Computed values

crystal & system & theory & remark & relative energy of the final state (zero: separated neutral dangling bond and HF gas molecule) [eV] \\
\hline
near-interface Si dangling bond (back bonds: 2 N, 1 O) in Si$_2$N$_2$O on Si(001) & 3.4 Å into the amorphous Si2N2O from interface 2, total charge 0, reaction: Si• + HF → Si-F + H & r2SCAN+rVV10 & one path at one site in one model; the released atom ends up bonded, not free; an end point may not be fully relaxed; not checked against measurements & -1.20 \\
Si dangling orbital (•Si≡Ge2O) in the near-interface region of HfO$_2$/SiO$_2$ on (001)-oriented Si$_{0.75}$Ge$_{0.25}$ strained to the Si lattice & 0.4 Å into the Si0.75Ge0.25 from interface 4, the lower (001) face of Si0.75Ge0.25 against SiO2, total charge 0, reaction: Si• + HF → Si-F + H & HISS & one path at one site in one model; the released atom ends up bonded, not free; an end point may not be fully relaxed; not checked against measurements & -1.91 \\